First-principles data

DFT-PBE run on Ni7CrC in F-43m finished: net magnetic moment μ = 0.50 μB/atom